First-principles data

the gas-phase ion-pair formation e⁻ + ZnH(NH2) → ZnH⁺ + NH2⁻ + e⁻ by r2SCAN-D4//ωB97X-D3(BJ) (remark: not checked against measurements) → thermochemical reaction threshold ΔE(0 K) 11.01 eV
gas-phase dissociative ionization e⁻ + AsMe2(iPr) → AsMe(iPr)⁺ + CH3 + 2 e⁻ by ωB97M-V//ωB97X-D3(BJ) (remark: not checked against measurements) → thermochemical reaction threshold ΔE(0 K) 10.10 eV